Computed values

| Crystal | Space group | System | Functional | Remark | Result |
|---|---|---|---|---|---|
| monoclinic Al2SeSTe | Cc | in the Ga2SeSTe lattice | SevenNet-l3i5 (machine-learned potential) | without LO-TO splitting | highest-frequency Γ mode without LO–TO splitting 423 cm^-1 |
| cubic Ba3AlO | Pm-3m | - | GGA-PBEsol | - | density of states within about 0.2 eV of the Fermi energy 0.945 states/eV per atom; G_H 18.09 GPa; polycrystalline Young's modulus (Hill) 46.61 GPa; single-crystal elastic constant C11 59.81 GPa; single-crystal elastic constant C12 25.22 GPa; single-crystal elastic constant C44 18.63 GPa |